Calculated properties

| Crystal | Space group | System | Functional | Remark | Result |
|---|---|---|---|---|---|
| AgScSe$_2$ | R-3m | - | GGA-PBEsol | - | calculated energy band gap 0.67 eV |
| KTlCu$_4$Nb$_2$S$_8$ | Pm | +2% biaxial strain in the (100) plane | r²SCAN | - | energy relative to the unstrained structure 2.326 meV atom⁻¹; direction-averaged in-plane stress σ$_{ip}$ (positive for tension) 0.727 GPa |
| CaNiO2 | Cmcm | - | r²SCAN | doubtful: so small a gap may close between the k-points | calculated energy band gap 0.04 eV |
| VTaC | R3m | - | GGA-PBEsol | - | ρλ perpendicular to the c-axis 12.62 10⁻¹⁶ Ω m²; ρ$_{0λ}$ along c 10.52 10⁻¹⁶ Ω m² |